At the DFT (LDA) level, the (100) surface of InGa2As3 [Imm2] (6.1 Å film) shows a computed energy band gap of 0.20 eV.

At the PBE0@PBE level, HfZrO4 [P2_1, No. 4] shows a computed energy band gap of 6.42 eV.

According to DFT-PBE, the (10-10) face of CrMn3Te4 [P-3m1, No. 164] (3.6 Å film) (remark: not the ground state) has a computed energy band gap of 0.00 eV.

Experimentally, SiC (F-43m) has a band gap of 2.2 eV (3C, 298 K). According to HSE06+D3(BJ), 3C-SiC has a computed energy band gap of 2.26 eV.

Experiment gives HfO2 (phase not stated) a band gap of 5.6 eV (approximate, gate dielectric). At the DFT-HSE06 level, HfO2 [P42/nmc] shows a computed energy band gap of 6.32 eV.

According to DFT-PBEsol, the (010) face of Sb4SeTe5 [C2/m, No. 12] (6.3 Å film) has a computed energy band gap of 0.00 eV.

Experiment gives GeO2 (amorphous) an optical gap of 5.6 eV (absorption edge, fused glass). According to DFT (LDA), alpha-cristobalite GeO2 [P41212] has a computed energy band gap of 3.63 eV.

At the DFT-HSE06 level, a slab model of the (110) surface of AgGaS2 (about 8 Å thick (on the ordered crystal's own axes), with Te for the outermost S) shows a computed energy band gap of 2.62 eV.